First-principles data

r2SCAN gives the (101) surface plane of monoclinic As2OSn3 (Cm) an E_surf of 0.27 J/m². r2SCAN predicts that interstitial H in IrPtAlSi3 (R3m) has a binding energy (BE) of one additional H atom of -0.80 eV, an effective volume of one added hydrogen atom of 3.0 Å³ and a ΔM_tot of the cell on adding one H atom of 0.00 μB. r2SCAN gives Nb4CoGa (Pm) an average energy of a set of vacancies of 2.31 eV. r2SCAN+rVV10 predicts that MgCdS2 (P4/mmm) has an E_f of -1.19 eV atom⁻¹. r2SCAN gives a neutral N vacancy in Li5CoN3 (Imm2) a total magnetic moment change ΔM upon vacancy formation of 1 μB. r2SCAN predicts that tetragonal chromium monosilicide (CrSi) (P4/nmm) has a calculated density of 5.75 g/cc, a signed distance to the hull of all other phases (positive above) of 97 meV per atom, a cohesive energy of 4.22 eV atom⁻¹ and a Fermi-level density of states of 0.29 per eV per atom. In the lab, CrSi (P213) shows a density of 5.43 g/cm³ (pycnometry). r2SCAN predicts that trigonal thallium(I) sulfide (Tl2S) (P31m) has a shear elastic modulus of 9 GPa and a modulus of elasticity of 22 GPa. r2SCAN gives LuMoO3 (Pnma) a mean atomic volume of 11.8 Å³ per atom.